First-principles data

C (Fd-3m), Mo on C's site, charge -1, spin 1/2, about D2d symmetry, nucleus: C with 3 C at 1.50 Å and 1 Mo at 1.86 Å, 1.86 Å from the atom with the most spin, mean of 4 alike; r2SCAN on HSE06 geometries (remark: in a test radical the isotropic part was over 25% off the all-electron value); isotropic HFCC for ¹³C: -12.0 MHz; dipolar part of the ¹³C hyperfine interaction, (A∥ − A_iso)/2: 0.84 MHz